Computed values

[DFT (PBEsol)] Au3GaY4 [Cm] (remark: doubtful: the cell and its end members may not have kept one structure): enthalpy of mixing ΔH_mix from the Cmcm end members YGa and YAu = 24.02 meV per atom